Computed values

## stannite Cu2ZnGeS4 (I-42m, #121)
DFT-HSE06 results
remark: without LO-TO splitting
highest zone-center phonon frequency: 388 cm⁻¹

## BaMnPF (P4/nmm, #129), gap: HSE06, wavelength: 248, thickness: 500
r²SCAN with independent particles and HSE06's gap results
spread of the onset of absorption between polarisations: 0.48 eV
absorption coefficient at 248 nm: 49.74 per μm
limiting solar efficiency of a film 500 nm thick: 24.4 %
electronic permittivity by independent particles: 6.55

## LaTiO2N (I212121)
DD-r²SCANH with spin-orbit coupling results
calculated band gap: 2.41 eV

## ZrAs2 (Pnma, #62)
DFT-r2SCAN results
calculated band gap: 0.00 eV

## SiTeS (C2/m)
DFT-r2SCAN results
density: 3.17 g/cm³
energy above competing phases: 30 meV/atom
cohesive energy: 3.70 eV/atom

## Bi2Ir2O7 pyrochlore
DFT-r2SCAN results
width of the hyperbolic range of photon energy: 0.00 eV
chroma C*: 19
redness a*: -1
yellowness b*: -19
least plasma energy over polarisations: 2.72 eV
ratio of the second-greatest to the greatest of the three principal plasma energies: 1

## chalcopyrite CuGaTe2 (I-42d)
strained cells' levels (r²SCAN, without spin-orbit coupling) results
holes' deformation potential: 2.3 eV

## CuBSeS (I212121)
DFT-r2SCAN results
net magnetic moment: 0.00 μB per atom